First-principles data

DFT-PBEsol predicts that orthorhombic VNi2Si3 (space group Ibam, no. 72) has an energy of formation of -0.32 eV/atom.
DFT-PBEsol predicts that tetragonal Na5CuN2 (space group I4/mmm, no. 139) (at a pressure of 4 GPa) has a volume of 20.6 Å³/atom.